First-principles data

r2SCAN+rVV10 predicts that NaZn(OH)3·3H2O (P-1) has a main component Vzz of the EFG tensor at Na of -0.35 ×10²¹ V/m², an EFG asymmetry parameter η at the Na site of 0.82, an absolute value of eQV_zz/h at the sodium nucleus of 0.868 MHz, a position of the highest-frequency peak in the sodium NQR spectrum of 0.480 MHz, a main component Vzz of the EFG tensor at Zn of -2.41 ×10²¹ V/m² and an EFG asymmetry parameter η at the Zn site of 0.55.